First-principles data

## clean Mo(110), reaction Mo(cht)(CO)3 → Mo(cht)(CO)2* + CO* (Mo(cht)(CO)3 = tricarbonyl(cycloheptatriene)molybdenum) at a full inhibitor layer of aniline (bound by aniline → C6H6N* + ½ H2; 2.6 per nm²), slab cell with a surface area of 1.54 nm²
rev-vdW-DF2//r²SCAN+rVV10 results
remark: not checked against measurements
energy of the adsorbed products relative to the separated reactants: -0.08 eV

## *CH3CH(CH3)OH → *CH3CH(CH3)O + *H over Ru(0001)
optB88-vdW//rev-vdW-DF2 results
remark: not checked against measurements
energy change of the surface reaction, each species adsorbed on its own: -0.75 eV